| Compound | System | Method | Remark | Result |
|---|---|---|---|---|
| non-crystalline Al2O3 carrying 7.2 OH per nm² of surface | S atom (bonded to H and C, and to Al of the surface) of intact adsorbed MeSH, θ = 0.90 nm⁻² | r2SCAN on r2SCAN+rVV10 geometries | one small patch, and a learned potential made the glass; the surface is metastable, as it has a lower form | Bader charge of S (ground state) -0.09 e; Bader charge of S (with the core hole, counting its charge) -0.07 e; adsorbate's gain of Bader electrons with the core hole (which overstates the charge transfer) 0.13 |
| CH2N/Rh(111) | - | rev-vdW-DF2 | - | net Bader charge on the adsorbate -0.44 e; work function change on adsorption (one adsorbate per 1.01 nm²) -0.42 eV; highest harmonic wavenumber of the adsorbate 3079 cm-1 |